Li6OTe2 in P-3m1 by SevenNet-l3i5 (machine-learned potential) → Hill shear modulus 14.79 GPa, Hill Young's modulus E_H 38.70 GPa, stiffness matrix element C11 62.86 GPa, stiffness matrix element C12 25.18 GPa, stiffness matrix element C13 22.36 GPa, stiffness matrix element C33 42.83 GPa